First-principles data

Formula, Symmetry, Functional, Remark, ΔH_mix relative to FrNa2Cu3P2 (R-3m) and FrNa2Li3P2 (R-3m) [meV per atom]
monoclinic Cu2LiNa2FrP2, No. 12, PBEsol, doubtful: the cell and its end members may not have kept one structure, -16.18
monoclinic CuLi2Na2FrP2, No. 12, r2SCAN, doubtful: the cell and its end members may not have kept one structure, -14.47